r²SCAN+SOC run on WMoSi2C4 in P3m1, Ga dopant on a Si site (Ga_Si) (site 1 of 2), 1 in 8 (remark: doubtful: it includes the strain energy of another functional's geometry) finished: substitution energy = 1.58 eV
DFT (PBEsol) run on rock-salt silver(I) chloride, Mn dopant on an Ag site (Mn_Ag), 1 in 16 (remark: doubtful) finished: substitution energy = 0.32 eV
DFT (PBEsol) run on Li2BrCl in Imma, I dopant on a Br site (I_Br) (site 1 of 2), 1 in 8 finished: substitution energy = 0.84 eV
DFT (PBE) run on Co3NiSi8 in Pm-3m, Ru dopant on a Ni site (Ru_Ni), 1 in 4 (remark: doubtful) finished: substitution energy = 0.66 eV
DFT (LDA) run on TaPtSe4 in P-3m1, I substituting for Se (next to 3 Pt), 1 in 16 (remark: doubtful: it includes the strain energy of another functional's geometry) finished: substitution energy = 0.36 eV
DFT (PBE) run on NiAsSe in P213, P dopant on a Se site (P_Se), 1 in 8 finished: substitution energy = 0.17 eV
DFT (PBE) run on Mg2GeSiO6 in R3, In dopant on a Si site (In_Si), 1 in 4 (remark: doubtful) finished: substitution energy = 6.16 eV
SevenNet-l3i5 (machine-learned potential) run on 2H-molybdenum disulphide, Fe dopant on a Mo site (Fe_Mo), 1 in 8 (remark: doubtful: it includes the strain energy of another functional's geometry) finished: substitution energy = 1.65 eV
DFT (r2SCAN) run on NaSnN in P63mc, Sb dopant on a Sn site (Sb_Sn), 1 in 8 finished: substitution energy = 1.17 eV
PW91 run on wurtzite lithium fluoride in P63mc, O dopant on a F site (O_F), 1 in 18 (remark: doubtful: it includes the strain energy of another functional's geometry) finished: substitution energy = 4.42 eV
DFT (PBEsol) run on YAl3N4 in C2/m, Cd dopant on an Al site (Cd_Al) (6-fold site), 1 in 12 (remark: doubtful: it includes the strain energy of another functional's geometry) finished: substitution energy = 4.55 eV
DFT (PBEsol) run on SrAuSi3 in I4mm, Pd substituting for Au, 1 in 5 finished: substitution energy = -0.85 eV
PBE+D3(BJ) run on InGa2Al3P6 in Pm, Zn dopant on a Ga site (Zn_Ga) (site 2 of 2), 1 in 4 (remark: doubtful: it includes the strain energy of another functional's geometry) finished: substitution energy = 1.09 eV
DFT (LDA) run on WMoO2S2 in P-6m2, Sb dopant on a Mo site (Sb_Mo), under -1% of biaxial strain in the (0001) plane (on the ordered crystal's own axes), 1 in 4 (remark: doubtful: it includes the strain energy of another functional's geometry) finished: substitution energy = 4.80 eV
PBE+D3(BJ) run on W3MoS5Se3 in P3m1, As dopant on a Se site (As_Se) (site 1 of 3), 1 in 9 finished: substitution energy = 1.47 eV
WC run on Al5P3As2 in R3m, Sb dopant on an As site (Sb_As) (site 1 of 2), 1 in 6 (remark: doubtful: it includes the strain energy of another functional's geometry) finished: substitution energy = 0.98 eV